DFT results

According to PET-OMAD-S (machine-learned potential), Mg₄SnSe₅ (Immm, #71) has a formation enthalpy of -1.07 eV per atom.

According to vdW-DF-cx, TaW₃N₄ (Amm2, #38) (remark: doubtful: it includes the strain energy of another functional's geometry) has a formation enthalpy of -0.77 eV per atom.

According to DFT-PBEsol, NbNi2Al3 (P4/mmm) has a wavenumber of the lowest-lying optical phonon at the Brillouin zone centre (negative if imaginary) of 128.2 cm-1, a phonon-limited basal-plane resistivity at 300 K of 13.01 μΩ cm, a phonon-limited electrical resistivity ρ_c at 300 K of 13.64 μΩ cm, a λ_e-ph of 0.296 and an electron mean free path (EMFP) at 300 K of 11.51 nm.

According to DFT-r2SCAN, ordered SnS₁.₇₅Se₀.₂₅ (R3m, #160) (P = 1.5 GPa) has a volume change of -3.139 %.

According to r2SCAN+D3(BJ)-ATM, FrScSe₂ (R3̄m, #166) has a wavenumber of the lowest-lying optical phonon at the Brillouin zone centre (negative if imaginary) of 52.60 cm-1, a mean high-frequency relative permittivity of 6.115, a directionally averaged long-wavelength refractive index of 2.473 and a birefringence (n_e − n_o) of -0.214.

At the DFT-PBEsol level, Pb₂Sn₂Te₂SSe (Cm, #8) shows an atomic volume of 28.9 Å3/atom.

At the rev-vdW-DF2 level, SrCu4In (F-43m) (remark: doubtful: it includes the strain energy of another functional's geometry) shows a formation enthalpy of -0.10 eV per atom.

At the HISS+SOC level, SrW₂O₆ (C2/m, #12) (-1% biaxial strain parallel to (001)) shows a calculated minimum vertical band gap of 3.114 eV, a strain energy of 2.958 meV per atom and a mean biaxial stress (tension positive) of -3.405 GPa.

According to DFT-r2SCAN, Sc₄Co (I4/m, #87) (-0.5% biaxial strain parallel to (100)) (remark: without LO-TO splitting) has a highest phonon wavenumber at q = 0 (without LO–TO splitting) of 235 cm-1.

At the GFN1-xTB (tight binding) level, SnGeSi (P3m1) (-2% biaxial strain in the (0001) plane) shows a wavenumber of the lowest-lying optical phonon at the Brillouin zone centre (negative if imaginary) of 28.33 cm-1.

At the DFT-r2SCAN level, chalcopyrite silver aluminum selenide (P = 1 GPa) shows a lattice parameter along the a axis of 5.975 angstrom, a lattice constant c of 10.85 angstrom, a density ρ of 5.019 g/cm³, a ⟨d_NN⟩ of 2.452 angstrom, a min. Se–1NN distance of 2.387 angstrom and a first-shell Se bond distance (max.) of 2.647 angstrom. Experiment gives AgAlSe2 (chalcopyrite, I-42d) at ambient pressure a = 5.968, c = 10.77 Å (298 K) and a density of 5.07 g/cm³ (X-ray).

According to DFT-HSE06, La₂RhGe (Amm2, #38) has a bulk modulus B_0 of 71 GPa.